{"compound": "thermal ALD of HfSi on Si-terminated HfSi(210) (axes b < c < a) from Hf(CH3)2Cp2, then SiH3Cl", "system": "doses: 10 Pa for 2 s then 100 Pa for 10 s, with 5 s purges", "method": "a mean-field microkinetic model on r2SCAN+rVV10//rev-vdW-DF2 (worse than guessing on published processes)", "remark": "this model missed its lab check; the model has no sink for the precursor's carbon, so any that stays limits growth; no growth of HfSi, with solid SiC favoured; that may be false, as this functional puts deposition too far uphill", "net Hf growth per cycle (400 °C) [atoms/nm²]": 0.00, "net Si growth per cycle (400 °C) [atoms/nm²]": 0.00}